a Si dangling bond (backed by two Si and one O) with P in place of the Si near the interface of HfO2 on Si(001), 0.5 Å into the Si from interface 1, the upper (001) face of Si against HfO2 by HSE06 (remark: one site in one model; shallow levels aren't counted) => stable charge with the Fermi level at the VBM of Si 0.00 e, stable charge with the Fermi level at the CBM of Si -2 e
interstitial H atom near the interface of a Si4O5N2 layer on Si(001), bonded to 1 N (charge +1) or 1 Si (charge -1), 0.1 Å into Si from interface 1 by HISS (remark: one site in one model; shallow levels aren't counted) => stable charge with the Fermi level at the VBM of Si 1 e, stable charge with the Fermi level at the CBM of Si -1 e